| crystal | symmetry | functional | net magnetization [μB/atom] |
|---|---|---|---|
| CoAuCu | P3m1 | optB88-vdW | 0.00 |
| calcium cobalt chromium oxide CaCoCr3O8 | R-3m, #166 | r2SCAN meta-GGA | 0.54 |